MgCsF3 (space group #221), on the lattice of RbMgF3 by HSE06@PBE -> calculated smallest direct gap 9.359 eV